| compound | case | functional | remark | In 1s binding energy shift in the initial-state approximation, relative to the In mean in the pristine film [eV] | In 1s BE shift (initial state only, same atom, defective minus pristine) [eV] |
|---|---|---|---|---|---|
| amorphous In-Zn oxide (In:Zn = 2:1) | In atom (bonded to 5 O; 3.92 Å from the defect) at an O vacancy (charge +2; the missing O was bonded to 3 In; nearest metals In at 2.0 Å, In at 2.0 Å, In at 2.2 Å, In at 3.4 Å and In at 3.4 Å) | DFT-r2SCAN | not checked against measurements; a learned potential made the glass; without the cell's charged background, about 0.2 eV higher per unit of positive charge; with the core hole its sign may differ | 0.16 | -0.11 |
| amorphous In-Ga-Zn-O (In:Ga:Zn = 2:3:1) | In atom (bonded to 5 O; to 6 O without the defect; 2.81 Å from the defect) at interstitial H (charge -1; as H on metal; nearest metals In at 1.9 Å, In at 1.9 Å, In at 2.8 Å, Ga at 3.0 Å and Ga at 3.1 Å) | DFT-r2SCAN | not checked against measurements; a learned potential made the glass; usually not the lowest form at this charge; includes a lasting rearrangement of the glass; without the cell's charged background, about 0.2 eV higher per unit of positive charge; with the core hole its sign may differ | -0.19 | 0.23 |
| amorphous In-Ga-Zn-O (In:Ga:Zn = 1:3:6) | In atom (bonded to 5 O and 1 H; to 6 O without the defect; 1.95 Å from the defect) at an O vacancy holding two H (charge 0; as two H on metals; the missing O was bonded to 3 In and 1 Zn; nearest metals Zn at 2.3 Å, In at 2.3 Å, In at 2.4 Å, In at 2.5 Å and In at 3.0 Å) | DFT-r2SCAN | not checked against measurements; a learned potential made the glass; with the core hole its sign may differ | -0.21 | 0.05 |
| amorphous indium gallium oxide with an atomic In:Ga ratio of 2:1 | In atom (bonded to 6 O; to 5 O without the defect; 3.84 Å from the defect) at an O vacancy holding one H (charge -1; as H on metal; the missing O was bonded to 1 In and 2 Ga; nearest metals Ga at 1.8 Å, Ga at 2.0 Å, In at 2.4 Å, Ga at 2.8 Å and In at 3.1 Å) | DFT-r2SCAN | not checked against measurements; a learned potential made the glass; it may ionize in a larger cell; metals trap two of the electrons, and in HSE06 such forms are almost never as stable as charge +1; without the cell's charged background, about 0.2 eV higher per unit of positive charge; with the core hole its sign may differ | 0.21 | -0.02 |